Simulation summary

Q: What does HSE give for La2Sc2HfZrPt4 (space group C222) (+4.5% shear strain between [100] and [001])?
A: The calculated band-gap energy is 0.00 eV.

Task: estimate the HSE result for RbKPb2As2 (space group P3m1).
Answer: lattice parameter a 4.307 Å, c-axis length 12.95 Å, mass density 5.495 g/cm³ and average nearest-neighbor distance 2.992 Å

Q: What does SevenNet-0 (machine-learned potential) give for BaCa2CuSi2O8 (space group P-3m1)?
A: The E_form is -2.61 eV per atom.

Task: estimate the GGA-PBEsol result for Ti3Te4 (space group P63/m).
Answer: near-Fermi-level density of states (DOS, window half-width ≈ 0.4 eV) 0.663 states/eV per atom

Q: What does r²SCAN give for Al4As3Sb (space group R3m) (+2% uniaxial strain along [0001], other dimensions held)?
A: The direction-averaged hole mass m_h (harmonic mean) is 0.272 m₀, the strain energy is 4.240 meV/atom and the longitudinal stress in uniaxial tension (+) or compression (−) is 2.751 GPa.

Q: What does r²SCAN give for Al4Pd5La (space group P4/mmm, tetragonal)?
A: The average volume per atom is 15.9 Å3/atom.

Task: estimate the GGA-PBEsol result for Ti3SnO8 (space group Immm).
Answer: average volume per atom 10.8 Å3/atom

In experiments on MgTe (zincblende, F-43m), the band gap is 3.4 eV (direct, low temperature).
Q: What does DFT-LDA give for MgTe (space group R3m, rhombohedral)?
A: The calculated E_g^dir is 2.231 eV.

Task: estimate the MACE-MPA-0 (machine-learned potential) result for cubic perovskite MnTlF3 (+1% strain applied along the [001] axis).
Answer: strain energy 0.339 meV/atom and longitudinal stress in uniaxial tension (+) or compression (−) 0.665 GPa

Task: estimate the r²SCAN result for Cu4KRbCl4I2 (space group Pm, monoclinic).
Answer: average volume per atom 26.3 Å3/atom

Q: What does MACE-MPA-0 (machine-learned potential) give for Hg3ZnS3Te (space group Pm)?
A: The E_form is -0.26 eV per atom.

Q: What does DFT-LDA give for FeGeAl (space group I4mm, tetragonal)?
A: The total magnetic moment per atom is 0.28 μB/atom.

Task: estimate the GGA-PBEsol result for Zn2Be2S3Se (space group P3m1, trigonal).
Answer: Debye characteristic temperature from elastic data 422.3 K

Q: What does DFT-LDA give for AuCl3 (space group P21/c, monoclinic) (under 8 GPa pressure) (remark: doubtful)?
A: The direction-averaged hole mass m_h (harmonic mean) is 1.904 m₀.

Q: What does HSE give for Gd3Si7 (space group Cmmm, orthorhombic)?
A: The total magnetic moment per atom is 2.11 μB/atom.

Task: estimate the rev-vdW-DF2 result for 1T-NbS2 (space group P-3m1).
Answer: average volume per atom 18.9 Å3/atom